Computed values

We ran DFT-PBE on S-site As (As$_{\mathrm{S}}$) in Ga1 Li1 S2 (space group I-42d, tetragonal) (on 1 of 16 sublattice sites) and found that its total spin magnetic moment of the cell is 1 μ_B and its max. atomic spin moment m$_s$ is 0.290 μ_B.

We ran DFT (LDA) on N-site S (S$_{\mathrm{N}}$) in a sheet of I1 N1 Ti1 (on 1 of 8 sublattice sites) (remark: doubtful) and found that its total spin magnetic moment of the cell is 0.000 μ_B and its max. atomic spin moment m$_s$ is 0.000 μ_B.